DFT results

Q: What does r2SCAN give for CuSn2V [P4/nmm, No. 129]?
A: The mean Bader charge (V) is 0.86 e, the mean Bader charge (Cu) is -0.30 e and the mean Bader charge (Sn) is -0.28 e.

Q: What does r2SCAN+rVV10 give for KSe5Sr2U [Immm, No. 71]?
A: The mean Bader charge (K) is 0.87 e, the mean Bader charge (Sr) is 1.54 e, the mean Bader charge (U) is 1.97 e and the mean Bader charge (Se) is -1.18 e.

Q: What does r2SCAN+rVV10 give for HfSe6Tl2U2 [C2/m, No. 12]?
A: The mean Bader charge (Tl) is 0.59 e, the mean Bader charge (U) is 1.82 e, the mean Bader charge (Hf) is 2.04 e and the mean Bader charge (Se) is -1.14 e.

Task: estimate the r2SCAN result for SrPdCuGa2 [I-4m2].
Answer: mean Bader charge (Sr) 1.41 e, mean Bader charge (Pd) -0.84 e, mean Bader charge (Cu) -0.37 e and mean Bader charge (Ga) -0.10 e

Q: What does r2SCAN give for Ag2IO6Y [R-3, No. 148]?
A: The mean Bader charge (Ag) is 0.68 e, the mean Bader charge (Y) is 2.31 e, the mean Bader charge (I) is 3.69 e and the mean Bader charge (O) is -1.23 e.

Task: estimate the r2SCAN+U result for NaNi2(SeO4)2(OH)·H2O [Cm, No. 8].
Answer: mean Bader charge (Na) 0.91 e, mean Bader charge (Ni) 1.40 e, mean Bader charge (H) 0.65 e, mean Bader charge (Se) 2.97 e and mean Bader charge (O) -1.16 e

Q: What does r2SCAN give for TbPdZn [P-62m]?
A: The mean Bader charge (Tb) is 1.54 e, the mean Bader charge (Pd) is -1.35 e and the mean Bader charge (Zn) is -0.19 e.

Task: estimate the r2SCAN+U result for Br6I2NpTl3 [C2/m, No. 12].
Answer: mean Bader charge (Tl) 0.71 e, mean Bader charge (Np) 2.17 e, mean Bader charge (I) -0.36 e and mean Bader charge (Br) -0.59 e

Task: estimate the r2SCAN result for vanadyl arsenate [P21/c, No. 14].
Answer: mean Bader charge (V) 2.33 e, mean Bader charge (As) 2.88 e and mean Bader charge (O) -1.04 e

Q: What does r2SCAN give for AlNiPd2 [I4/mmm, No. 139]?
A: The mean Bader charge (Pd) is -0.97 e, the mean Bader charge (Ni) is 0.07 e and the mean Bader charge (Al) is 1.87 e.

Q: What does r2SCAN+rVV10 give for K7O2BrCl2 [I4/mmm]?
A: The mean Bader charge (K) is 0.80 e, the mean Bader charge (O) is -1.52 e, the mean Bader charge (Br) is -0.85 e and the mean Bader charge (Cl) is -0.88 e.

Q: What does r2SCAN give for H2I2O3Pb3 [C2/m, No. 12]?
A: The mean Bader charge (Pb) is 1.29 e, the mean Bader charge (O) is -1.23 e, the mean Bader charge (H) is 0.56 e and the mean Bader charge (I) is -0.64 e.

Task: estimate the r2SCAN+U+rVV10 result for Cl4MnNi [P2/m, No. 10].
Answer: mean Bader charge (Ni) 1.17 e, mean Bader charge (Mn) 1.44 e and mean Bader charge (Cl) -0.65 e

Task: estimate the r2SCAN result for CsF6RhTl [P312, No. 149].
Answer: mean Bader charge (Cs) 0.96 e, mean Bader charge (Tl) 1.03 e, mean Bader charge (Rh) 1.91 e and mean Bader charge (F) -0.65 e

Task: estimate the r2SCAN result for BaAg2O4 [I41/a].
Answer: mean Bader charge (Ag) 1.15 e, mean Bader charge (Ba) 1.63 e and mean Bader charge (O) -0.98 e

Task: estimate the r2SCAN result for Au14MnSb [Amm2, No. 38].
Answer: mean Bader charge (Mn) 1.02 e, mean Bader charge (Au) -0.11 e and mean Bader charge (Sb) 0.46 e